Simulation summary

[LAK] tetragonal Al1 O2 S1 Y1 in P4mm: electron effective mass = 0.53 m_e
[DFT (LDA)] Mg3Cd2HgS6 in P3m1: electron effective mass = 0.14 m_e
[DFT (r2SCAN)] trigonal Au1 La1 Mg1 P2 in P3m1: electron effective mass = 0.45 m_e
[EV93] rhombohedral Ag1 Cl1 O2 Sr2 in R-3m: electron effective mass = 0.81 m_e
[DFT (LDA)] monoclinic As1 Cs2 Li1 Na3 Sb1 in Pm: electron effective mass = 0.12 m_e
[rVV10] ScBiO2I2 in P4mm: electron effective mass = 0.26 m_e
[r²SCAN+D3(BJ)-ATM] BaAgAuF6 in C2 (remark: doubtful): electron effective mass = 2.64 m_e
[DFT (r2SCAN)] monoclinic F8 Hg1 Sb2 in C2/m: electron effective mass = 1.40 m_e
[DFT (r2SCAN)] orthorhombic Mg1 S2 Se1 Te1 Zn3 in Amm2: electron effective mass = 0.19 m_e
[TM] rhombohedral Cu3 S3 Ta1 Te1 in R3m: electron effective mass = 1.21 m_e
[SCAN+rVV10] tetragonal Cs1 I2 K2 O1 Rb1 in I4mm: electron effective mass = 0.35 m_e
[SG4] tetragonal Cl1 Cs1 F1 in I4/mmm: electron effective mass = 2.22 m_e